Simulation summary

GaAs (gallium arsenide), boron dopant on a gallium site neighboring a gallium monovacancy, charge -2, spin 1/2, about Cs symmetry, nucleus: As with 1 B at 2.16 Å and 3 Ga at 2.49 Å, 3.48 Å from the atom with the most spin by r2SCAN on HSE06 geometries → quadrupole coupling eQVzz/h of ⁷⁵As 31.8 MHz, net spin on the atom (in its Voronoi cell) 0.036 electrons